{"compound": "a-HfO2 with each replaced O exchanged for 2 F, 2.5 per nm², starting from the bare surface", "system": "recoil ejection of HfF from the surface, HfF (bridging ligands included) given a 17.96 eV kick normal to and out of the surface, 3 Hf-O, 3 Hf-F and 1 F-Hf bonds to the surface, Hf lying 2.83 Å below the top atom, 1.19 nm² lateral cell, 0 K, one MD run, desorbing fragment = kicked atoms with retained ligands, minus any that broke loose", "method": "r²SCAN molecular dynamics", "remark": "may be off, as the trajectory didn't conserve energy well; a learned potential made the glass", "force pulling the departing fragment back (at 14.07 fs) [eV/Å]": 8.28, "force pulling the departing fragment back (at 26.33 fs) [eV/Å]": 8.05, "force pulling the departing fragment back (at 42.69 fs) [eV/Å]": 5.90, "force pulling the departing fragment back (at 63.1 fs) [eV/Å]": 3.20, "force pulling the departing fragment back (at 87.46 fs) [eV/Å]": 3.51, "force pulling the departing fragment back (at 115.94 fs) [eV/Å]": 2.64}
{"compound": "Al4Ca", "space_group": "I4/mmm", "system": "rearranged defect that started as C on the Al site, initially on the 4d Al site", "method": "RPBE", "remark": "not checked against measurements; a host atom left its site as it relaxed; may depend on the cell's size", "formation energy relative to that of C's most stable site (extreme Al-rich limit, where a native defect costs no energy) [eV]": 0.66, "formation energy relative to that of C's most stable site (extreme Ca-rich limit, where a native defect costs no energy) [eV]": 0.33, "formation energy relative to that of C's most stable site (chemical potentials midway between their two extremes) [eV]": 0.34}